InN6Sc2Y3 (Cm), under biaxial strain of -1% in the (001) plane by SevenNet-l3i5 (machine-learned potential) → atomic volume 13.3 Å³ per atom